{"compound": "Mo(110), with half a layer of O in threefold hollows (2×1)", "system": "surface Mo atom (bonded to O and 10 Mo, and to O of the adsorbate; 1.2 Å below the adsorbate-free surface's top heavy atom; one of 2 alike) beside reacted hexafluoroacetylacetone (enol) (split into C5HF6O2 (on Mo) and H (on O)), coverage 0.89 per nm²", "method": "r2SCAN+rVV10", "remark": "other products may be lower", "Mo-O bond distance [angstrom]": 2.07, "minimum Mo–Mo bond length [angstrom]": 2.61, "longest Mo–Mo bond length [angstrom]": 3.17, "Mo(surface)-O(adsorbate) bond distance [angstrom]": 2.29}